* SnFe<sub>3</sub>(110) surface (space group Fm-3m), 4.2-Å-thick slab: RPBE net magnetic moment μ 1.81 μB per atom
* CuMnAl<sub>2</sub>(110) surface (space group P4/mmm), 7.9-Å-thick slab: LDA net magnetic moment μ 0.68 μB per atom
* Mn<sub>2</sub>CaPAs(11-20) surface (space group P3m1), 7.5-Å-thick slab: r²SCAN net magnetic moment μ 1.17 μB per atom
* NiO, (001) film, about 8 Å thick: PBEsol (remark: not the ground state) net magnetic moment μ 0.83 μB per atom
* VHfO<sub>4</sub>(010) surface (space group Cmmm), 10.0-Å-thick slab: revPBE (remark: doubtful) net magnetic moment μ 0.17 μB per atom
* L10 NiFe(110) surface (space group P4/mmm), 3.5-Å-thick slab: AM05 net magnetic moment μ 1.79 μB per atom
* MnCoSi (space group Pnma), (100) surface, 11.2 Å film: BLYP net magnetic moment μ 1.21 μB per atom
* Al<sub>2</sub>CuIr, film with its surfaces parallel to the (110) planes, approximately 8 Å thick, with Ti on the outermost Al sites: PBEsol net magnetic moment μ 0.03 μB per atom
* Co, film with its surfaces parallel to the (0001) planes, approximately 8 Å thick, with Cu on the outermost Co sites: PBEsol net magnetic moment μ 0.78 μB per atom
* ZnMnCdTe<sub>3</sub>(010) surface (space group Imm2), 4.4-Å-thick slab: PW91+U net magnetic moment μ 0.83 μB per atom
* ordered Mo<sub>1.5</sub>W<sub>0.5</sub>Pt<sub>3</sub>Au<sub>3</sub> (space group I4mm): PBEsol net magnetic moment μ 0.46 μB per atom
* CoRh(11-20) surface (space group P-6m2), 8.0-Å-thick slab: r2SCAN+rVV10 net magnetic moment μ 1.53 μB per atom
* HfNiO<sub>3</sub> (space group R-3): LDA+U net magnetic moment μ 0.40 μB per atom
* Fe<sub>3</sub>Mn<sub>2</sub>(001) surface (space group Fmmm), 9.9-Å-thick slab: r²SCAN net magnetic moment μ 1.92 μB per atom
* MoVTiHfO<sub>8</sub> (space group P2): PBE net magnetic moment μ 0.23 μB per atom
* SnRh<sub>2</sub>V(100) surface (space group I4/mmm), 4.0-Å-thick slab: r²SCAN net magnetic moment μ 0.11 μB per atom
* CdI2-type VTe<sub>2</sub>: PBE+D3(BJ) net magnetic moment μ 0.24 μB per atom
* CdCrSTe(11-20) surface (space group P3m1), 7.6-Å-thick slab: PBEsol net magnetic moment μ 0.75 μB per atom
* VTiO<sub>4</sub>(100) surface (space group I-4m2), 5.7-Å-thick slab: PBE net magnetic moment μ 0.13 μB per atom
* CsCl-type CoTi(110) surface, 10.5-Å-thick slab: PBEsol net magnetic moment μ 0.10 μB per atom
* RuScSr<sub>2</sub>O<sub>6</sub> (space group R-3): PW91 net magnetic moment μ 0.30 μB per atom
* Ti8Mn4BeOs3 (space group Pm-3m): PBE net magnetic moment μ 0.08 μB per atom
* FeCo(010) surface (space group Cmme), 4.0-Å-thick slab: PBE net magnetic moment μ 2.29 μB per atom
* NiFeB<sub>2</sub>(010) surface (space group Amm2), 7.1-Å-thick slab: PBEsol net magnetic moment μ 0.28 μB per atom
* CoFeB(010) surface (space group Pbcm), 7.5-Å-thick slab: PBE net magnetic moment μ 1.06 μB per atom
* CrPI (space group R3m), sheet, 4 layers: rev-vdW-DF2 net magnetic moment μ 0.67 μB per atom
* NiAs, film with its surfaces parallel to the (11-20) planes, approximately 7 Å thick, with Cr on the outermost Ni sites: PW91 net magnetic moment μ 0.73 μB per atom
* CuNiRu(110) surface (space group I4mm), 7.3-Å-thick slab: PBE net magnetic moment μ 0.32 μB per atom
* IrMn<sub>2</sub>Mg(100) surface (space group Ama2), 4.5-Å-thick slab: PBE (remark: not the ground state) net magnetic moment μ 2.15 μB per atom
* Cu<sub>2</sub>Co(100) surface (space group I4/mmm), 6.1-Å-thick slab: r²SCAN net magnetic moment μ 0.60 μB per atom
* ZnCuO<sub>2</sub>, film with its surfaces parallel to the (110) planes, ~8 Å thick ({110} of the parent tetragonal lattice), outermost Cu replaced by Pb: LDA net magnetic moment μ 0.13 μB per atom
* MnCoSr<sub>2</sub>O<sub>5</sub> (space group P4/mmm): HSE06 net magnetic moment μ 0.67 μB per atom